Calculated properties

La2ZrPd9 in P4/mmm, neutral Zr-on-La antisite, 24-atom cell, from the pure elements by OFR2 (remark: doubtful: it includes the strain energy of another functional's geometry) => defect formation enthalpy ΔHf 0.23 eV